4H-SiC, native carbon interstitial neighboring a gallium atom occupying a silicon lattice site, 4H polytype, charge 0, Cs symmetry, atom: the defect's C, with 1 C, 2 Si and 1 Ga as neighbours
functional: r²SCAN
maximum eigenvalue of the atom's 3×3 on-site Hessian block (all other atoms frozen): 80.8 eV/Å²
on-site force constant along the intermediate principal axis (all other atoms fixed): 12.5 eV/Å²
on-site force constant along the softest direction (all other atoms fixed): 8.14 eV/Å²

ordered Hf₀.₅Zr₀.₅O₂ [Pc, monoclinic], silicon atom occupying a hafnium lattice site, polar orthorhombic phase, Hf and Zr in alternate (001) planes, charge -1, C1 symmetry, atom: the defect's Si, with 3 O as neighbours
functional: r²SCAN
maximum eigenvalue of the atom's 3×3 on-site Hessian block (all other atoms frozen): 30.7 eV/Å²
on-site force constant along the intermediate principal axis (all other atoms fixed): 25.7 eV/Å²
on-site force constant along the softest direction (all other atoms fixed): 18.4 eV/Å²